DFT results

* bare monoclinic HfO2(-111), surface Hf atom (bonded to 6 O, and to Cl of the adsorbate; 1.3 Å below the adsorbate-free surface's top heavy atom; one of 4 alike) beside the adsorbed product of the step ZrCl4 → ZrCl3* + Cl*, coverage 0.76 per nm²: r2SCAN+rVV10 (remark: the product may have lower forms) minimum bond distance r_min(Hf–O) 2.05 Å, longest Hf–O bond length 2.23 Å, interatomic distance of the Hf-Cl bond (substrate to adsorbate) 2.55 Å